{"compound": "Sr2YScPt4Zn2", "space_group": "C222", "method": "AM05", "enthalpy of formation [eV/atom]": -0.8}
{"compound": "RbAgAsCl6", "space_group": "C2", "method": "DFT (PBEsol)", "enthalpy of formation [eV/atom]": -0.9}
{"compound": "Au1 Zn2 Zr1", "space_group": "#216", "method": "DFT (PBEsol)", "enthalpy of formation [eV/atom]": -0.4}
{"compound": "Bi2 O1 Se2", "space_group": "#36", "method": "vdW-DF2", "enthalpy of formation [eV/atom]": -0.7}